First-principles data

PBEsol run on HfZrSe4, neutral Hf-on-Zr antisite in a sheet, 24-atom cell finished: calculated widest DOS gap near the Fermi level E_F = 0.424 eV, calculated HOMO-LUMO energy gap ΔE_HL = 0.424 eV
LDA run on WSSe [R3m], sheet, 1 layer (remark: doubtful) finished: ionization potential = 5.3 eV
LDA run on VSeTe [P-3m1], sheet, 3 layers finished: magnetization M = 0.3 μ_B/atom
vdW-DF-C09 run on 2H-MoTe2 [P6_3/mmc], I_Te, 1/16 substitution finished: calculated widest DOS gap near the Fermi level E_F = 0.590 eV, calculated HOMO-LUMO energy gap ΔE_HL = 0.000 eV; vs experiment: undoped MoTe2 (P63/mmc): band gap 1.0 eV (single crystal, resistivity versus temperature)
LDA run on rock-salt TiN [Fm-3m] finished: DOS within ~0.4 eV of E_F = 0.392 states/eV per atom
r²SCAN run on half-Heusler ZrCoSb [F-43m], Si substituting for Sb, 1 in 8 finished: calculated widest DOS gap near the Fermi level E_F = 1.093 eV, calculated HOMO-LUMO energy gap ΔE_HL = 0.000 eV
LDA run on NbTiGe4 [F222], (110) slab, 8.6-Å-thick slab finished: calculated energy band gap = 0.0 eV
LDA run on Cr2SeTe [P-3m1], neutral Se-on-Te antisite, 32-atom cell finished: DOS within ~0.4 eV of E_F = 0.537 states/eV per atom, spin polarisation of the electronic states near the Fermi level = 63.54 %, M_tot per cell = 62.95 μB, highest spin moment of any atom = 4.179 μB